Within r2SCAN+rVV10, NiCoSnS4 [P1] is found to have a volume of 17.4 Å3/atom.
Within r2SCAN+U, Cu5O4 [No. 12] is found to have a magnetization M of 0.00 μB per atom.
SrMo2O6 [R-3] was studied in r2SCAN, where its magnetization M equals 0.00 μB per atom.
Within r2SCAN+rVV10, NiCuAuSe [No. 6] is found to have an E_form of -0.09 eV/atom.